Simulation summary

PBEsol on HSE06 geometries run on corundum (Al2O3), Ag replacing Al (Ag_{Al}), charge 0, spin 1, about C3 symmetry, nucleus: Al with 6 O at 1.86 to 1.99 Å, 2.72 Å from the atom with the most spin (remark: the isotropic part lacks core polarization) finished: a_iso(²⁷Al) = -4.78 MHz, ²⁷Al dipolar hyperfine coupling b (A_∥ = a_iso + 2b) = 0.44 MHz
r2SCAN on HSE06 geometries run on wurtzite AlN (space group P63mc), Mg–S defect pair (Mg_{Al}–S_{N}), charge +1, spin 1/2, about Cs symmetry, nucleus: Al with 4 N at 1.87 to 1.90 Å, 4.63 Å from the atom with the most spin, mean of 2 alike (remark: the isotropic part lacks core polarization) finished: a_iso(²⁷Al) = -2.07 MHz, ²⁷Al dipolar hyperfine coupling b (A_∥ = a_iso + 2b) = 1.18 MHz